DFT results

compound & symmetry & system & method & result \\
\hline
ε-Fe & - & +1.12% shear strain between [1-100] and [11-20] & MEAM (force field) & energy relative to the unstrained structure -2.128 meV/atom; τ_shear -0.943 GPa \\
α-CaF2 & - & +2% biaxial strain in the (001) plane & r2SCAN & energy relative to the unstrained structure 5.438 meV/atom; average in-plane stress (σxx + σyy)/2 (tensile > 0) 3.626 GPa \\
Mo4S7Se & R3m & - & PBE & ΔHf -0.6 eV/atom \\
Mg2SO & P4/mmm & +1% biaxial strain in the (001) plane & PET-MAD-S 1.6+D3(BJ) (machine-learned potential) & energy relative to the unstrained structure 1.850 meV/atom; average in-plane stress (σxx + σyy)/2 (tensile > 0) 2.148 GPa \\
Na2CuF4 & P21/c & - & PBE+D3(BJ) & maximum atom-resolved spin moment 0.674 μ_B \\
Hf2MoN3 & P-3m1 & - & PBE & mean atomic volume 11 Å³ per atom \\
monoclinic MnFe2CoPd2 & P2/m, no. 10 & on the lattice of MnFe2CoNi2 & PBE & magnetic moment per atom 1.8 μB/atom \\
PdAu4Cu3Sn4 & C2/m & - & PBEsol & mean atomic volume 18 Å³ per atom \\